Task: estimate the PBE0-D3(BJ) result for the gas-phase reaction SiMe3(NSi2H6) → SiMe3 + NSi2H6 (NSi2H6: disilylamido) (remark: not checked against measurements).
Answer: bond dissociation enthalpy at 298 K 464.8 kJ/mol and ΔS_rxn at 298 K and 1 bar 199 J/(mol K)

Q: What does CCSD(T)//PBE0-D3(BJ) give for the gas-phase reaction Ru(allyl)2 → Ru(allyl) + allyl (remark: not checked against measurements; a ground state's spin is unsure; the program warned about an electronic state)?
A: The bond dissociation enthalpy at 298 K is 331.1 kJ/mol.

Q: What does ωB97M(2)//PBE0-D3(BJ) give for the gas-phase reaction ZnMe(OtBu) → Zn(OtBu) + Me (remark: the same calculation in ωB97M-V missed its lab check)?
A: The bond dissociation enthalpy at 298 K is 320.9 kJ/mol.

Q: What does CCSD(T)//PBE0-D3(BJ) give for the gas-phase reaction TiI → Ti + I (remark: a ground state's spin is unsure)?
A: The bond dissociation enthalpy at 298 K is 270.7 kJ/mol.

Task: estimate the CCSD(T)//PBE0-D3(BJ) result for the gas-phase reaction TaCl5(OH2) → TaCl5 + H2O (remark: not checked against measurements).
Answer: bond dissociation enthalpy at 298 K 69.8 kJ/mol

Task: estimate the PBE0-D3(BJ) result for the gas-phase reaction HfCp(OtBu)3 → HfCp(OtBu)2 + OtBu (remark: not checked against measurements).
Answer: bond dissociation enthalpy at 298 K 456.5 kJ/mol and ΔS_rxn at 298 K and 1 bar 198 J/(mol K)

Q: What does CCSD(T)//PBE0-D3(BJ) give for the gas-phase reaction TaCl3(NH2)2 → TaCl2(NH2)2 + Cl?
A: The bond dissociation enthalpy at 298 K is 389.8 kJ/mol.

Q: What does ωB97M-V//PBE0-D3(BJ) give for the gas-phase reaction Mo(NEt2)5 → Mo(NEt2)4 + NEt2 (remark: not checked against measurements)?
A: The bond dissociation enthalpy at 298 K is 75.8 kJ/mol, the ΔG_rxn at 298 K and 1 bar is 4 kJ/mol, the ΔG_rxn at 500 K and 1 bar is -39 kJ/mol and the ΔG_rxn at 700 K and 1 bar is -78 kJ/mol.

Q: What does CCSD(T)//PBE0-D3(BJ) give for the gas-phase reaction CoCl3 → CoCl2 + Cl (remark: a large T1 diagnostic)?
A: The bond dissociation enthalpy at 298 K is 181.1 kJ/mol.

Task: estimate the CCSD(T)//PBE0-D3(BJ) result for the gas-phase reaction CuCl(OH2) → CuCl + H2O.
Answer: bond dissociation enthalpy at 298 K 126.5 kJ/mol

Task: estimate the ωB97M-V//PBE0-D3(BJ) result for the gas-phase reaction NbF5(C2H4) → NbF5 + C2H4 (remark: not checked against measurements).
Answer: bond dissociation enthalpy at 298 K 35.9 kJ/mol, ΔG_rxn at 298 K and 1 bar -5 kJ/mol, ΔG_rxn at 500 K and 1 bar -33 kJ/mol and ΔG_rxn at 700 K and 1 bar -60 kJ/mol

Q: What does ωB97M(2)//PBE0-D3(BJ) give for the gas-phase reaction ZrHCl3 → ZrHCl2 + Cl (remark: not checked against measurements)?
A: The bond dissociation enthalpy at 298 K is 494.0 kJ/mol.

Q: What does ωB97M(2)//PBE0-D3(BJ) give for the gas-phase reaction GeH2Et2 → GeHEt2 + H?
A: The bond dissociation enthalpy at 298 K is 358.2 kJ/mol.

Q: What does PBE0-D3(BJ) give for the gas-phase reaction CoI2 → CoI + I (remark: spin-orbit coupling is treated only roughly)?
A: The bond dissociation enthalpy at 298 K is 285.6 kJ/mol and the ΔS_rxn at 298 K and 1 bar is 122 J/(mol K).

Task: estimate the ωB97M(2)//PBE0-D3(BJ) result for the gas-phase reaction CrI3 → CrI2 + I.
Answer: bond dissociation enthalpy at 298 K 165.0 kJ/mol

Task: estimate the PBE0-D3(BJ) result for the gas-phase reaction GeMe(NMe2)3 → Ge(NMe2)3 + Me.
Answer: bond dissociation enthalpy at 298 K 306.1 kJ/mol and ΔS_rxn at 298 K and 1 bar 162 J/(mol K)

Task: estimate the PBE0-D3(BJ) result for the gas-phase reaction Nb(vinyl)F4 → NbF4 + vinyl (remark: not checked against measurements).
Answer: bond dissociation enthalpy at 298 K 259.1 kJ/mol and ΔS_rxn at 298 K and 1 bar 178 J/(mol K)

Task: estimate the CCSD(T)//PBE0-D3(BJ) result for the gas-phase reaction Sn(CF3)4 → Sn(CF3)3 + CF3.
Answer: bond dissociation enthalpy at 298 K 257.5 kJ/mol

Task: estimate the PBE0-D3(BJ) result for the gas-phase reaction Ge(SiH3)4 → Ge(SiH3)3 + SiH3.
Answer: bond dissociation enthalpy at 298 K 285.0 kJ/mol and ΔS_rxn at 298 K and 1 bar 176 J/(mol K)

Task: estimate the ωB97M(2)//PBE0-D3(BJ) result for the gas-phase reaction GeH2Me2 → GeHMe2 + H.
Answer: bond dissociation enthalpy at 298 K 359.4 kJ/mol

Task: estimate the ωB97M(2)//PBE0-D3(BJ) result for the gas-phase reaction Cr(acnac)3 → Cr(acnac)2 + acnac (acnac: 4-methylamino-3-penten-2-onato) (remark: not checked against measurements).
Answer: bond dissociation enthalpy at 298 K 331.9 kJ/mol

Q: What does ωB97M-V//PBE0-D3(BJ) give for the gas-phase reaction AlH2Me → AlH2 + Me (remark: not checked against measurements)?
A: The bond dissociation enthalpy at 298 K is 354.3 kJ/mol, the ΔG_rxn at 298 K and 1 bar is 311 kJ/mol, the ΔG_rxn at 500 K and 1 bar is 280 kJ/mol and the ΔG_rxn at 700 K and 1 bar is 249 kJ/mol.

Task: estimate the r2SCAN-D4//PBE0-D3(BJ) result for the gas-phase reaction SiMe(OMe)3 → SiMe(OMe)2 + OMe (remark: not checked against measurements).
Answer: bond dissociation enthalpy at 298 K 475.1 kJ/mol

Task: estimate the PBE0-D3(BJ) result for the gas-phase reaction Cu(acac)(N2) → Cu(acac) + N2 (acac: acetylacetonato) (remark: this method missed its lab check).
Answer: bond dissociation enthalpy at 298 K 82.0 kJ/mol and ΔS_rxn at 298 K and 1 bar 136 J/(mol K)